DFT (PBE) gives a (010)-oriented surface of C54 titanium disilicide in Fddd (film 8.1 angstroms in thickness) (remark: doubtful: it includes the strain energy of another functional's geometry) a surface energy per unit area of 1.96 J/m^2.

DFT-LDA gives a (112̄0)-oriented surface of wurtzite zinc telluride (film 6.4 angstroms in thickness) a valence band maximum below the vacuum level of 5.63 eV. In experiments on ZnTe (phase not stated), the ionisation energy is 5.76 eV (photothreshold).

rev-vdW-DF2 predicts that Zr₄C₃N in Pm3̄m has an E_f of -1.27 eV per atom.

rev-vdW-DF2 predicts that a substitutional indium impurity at the molybdenum site (site 2 of 2) in W₂Mo₂SeTe₇ in P3m1 (1/6 substitution) has a length of lattice vector a of 3.533 Å, a unit cell dimension c of 28.04 Å, a mean distance between the dopant and its 6 nearest neighbours of 2.957 Å and a lattice volume change on a per-atom basis of 2.018 %.

DFT (PBE) predicts that a neutral cobalt vacancy defect in K-Co-In compound KCo₂In₉ in P6/mmm (24-atom supercell, referenced to the pure elements) (remark: doubtful) has a ΔE_f of 0.54 eV.

r2SCAN meta-GGA predicts that an isolated sheet of CdP₂SnS₆ in R3̄ (3 monolayers) has a calculated minimum direct band gap of 1.924 eV.

r2SCAN meta-GGA predicts that a (112̄0)-oriented surface of 2H-germanium (6.1 Å slab, dangling bonds saturated with H) has a calculated minimum direct band gap of 2.633 eV.

DFT (PBEsol) gives a (110) film of AlCu (about 8 Å thick, with Ir for the outermost Al) a mean nearest-neighbour distance of 2.509 Å, a thickness t measured between outermost atomic centres of 6.069 Å and a nearest-neighbour separation between a substitutional atom and the host film of 2.520 Å.

PBE+D3(BJ) gives a (001)-oriented slab of Sr₂AuC (strontium gold carbide) (thickness of about 10 Å, with substitution of the outermost Au by Hg) a work function φ of 2.83 eV.

MACE-MPA-0 (machine-learned potential) gives a (110)-oriented surface of cubic potassium tetrahydroborate in F4̄3m (film 9.4 angstroms in thickness) a surface energy per unit area of 0.31 J/m^2.

DFT (PBE) gives a neutral Ge vacancy (site 1 of 7) in Ge7Si3 in R3m (40-atom cell) an average outward breathing displacement of the defect's nearest neighbours of -0.625 Å and a max. displacement of host atoms of 2.121 Å.

r2SCAN meta-GGA gives FeRuZnGe (iron ruthenium zinc germanide) in I4/mmm a near-Fermi-level density of states (DOS, window half-width ≈ 0.4 eV) of 0.635 states/eV per atom, a spin polarization P close to the Fermi level of -36.96 % and a largest local magnetic moment (spin contribution) of 2.499 μB.